Simulation summary

Crystal; Case; Functional; Remark; Initial-state O 1s binding-energy shift (relative to its element's mean in the defect-free film) [eV]; Initial-state O 1s binding-energy shift (relative to the same atom without the defect) [eV]
InGaZnO4 in the amorphous state; "O atom (bonded to 2 In, 1 Ga and 1 Zn; 2.53 Å from the defect) at interstitial H (charge -1; as H on metal; nearest metals Ga at 1.6 Å, Zn at 2.0 Å, Ga at 2.8 Å, In at 3.0 Å and Ga at 3.3 Å)"; r2SCAN; "not checked against measurements; a learned potential made the glass; usually not the lowest form at this charge; includes a lasting rearrangement of the glass; without the cell's charged background, about 0.2 eV higher per unit of positive charge; with the core hole its sign may differ"; 0.10; -0.20
indium gallium oxide (amorphous, 1 In per 1 Ga); "O atom (bonded to 1 In and 2 Ga; 3.85 Å from the defect) at interstitial H (charge -1; as a hydroxyl; nearest metals In at 2.4 Å, In at 2.5 Å, Ga at 2.8 Å, In at 2.9 Å and In at 3.0 Å)"; r2SCAN; "not checked against measurements; a learned potential made the glass; it may ionize in a larger cell; metals trap two of the electrons, and in HSE06 such forms are almost never as stable as charge +1; includes a lasting rearrangement of the glass; without the cell's charged background, about 0.2 eV higher per unit of positive charge; with the core hole its sign may differ"; 0.01; -0.14
a-In–Ga–Zn–O with cation ratio In:Ga:Zn = 2:1:1; "O atom (bonded to 3 In; 3.86 Å from the defect) at interstitial H (charge +1; as a hydroxyl; nearest metals In at 2.7 Å, In at 2.7 Å, In at 2.8 Å, In at 3.2 Å and Ga at 3.4 Å)"; r2SCAN; "not checked against measurements; a learned potential made the glass; without the cell's charged background, about 0.2 eV higher per unit of positive charge; with the core hole its sign may differ"; -0.40; 0.10
a-In–Ga–Zn–O with cation ratio In:Ga:Zn = 1:3:6; "O atom (bonded to 1 In and 3 Zn; 2.64 Å from the defect) at an O vacancy (charge 0; the missing O was bonded to 1 Ga and 3 Zn; nearest metals Zn at 1.4 Å, Zn at 1.6 Å, Zn at 2.0 Å, Ga at 2.5 Å and Zn at 2.9 Å)"; r2SCAN; "not checked against measurements; a learned potential made the glass; with the core hole its sign may differ"; -0.23; 0.03
Ga2O3 in the amorphous state; "O atom (bonded to 3 Ga; 3.30 Å from the defect) at interstitial H (charge +1; as a hydroxyl; nearest metals Ga at 2.5 Å, Ga at 2.7 Å, Ga at 2.8 Å, Ga at 2.8 Å and Ga at 2.8 Å)"; r2SCAN; "not checked against measurements; a learned potential made the glass; without the cell's charged background, about 0.2 eV higher per unit of positive charge; with the core hole its sign may differ"; -0.88; 0.12
a-In–Ga–Zn–O with cation ratio In:Ga:Zn = 1:4:1; "O atom (bonded to 4 Ga; 2.86 Å from the defect) at an O vacancy (charge +2; the missing O was bonded to 1 In and 2 Ga; nearest metals Ga at 2.1 Å, Ga at 2.3 Å, Ga at 2.5 Å, In at 2.9 Å and Ga at 2.9 Å)"; r2SCAN; "not checked against measurements; a learned potential made the glass; without the cell's charged background, about 0.2 eV higher per unit of positive charge; with the core hole its sign may differ"; 0.75; 0.34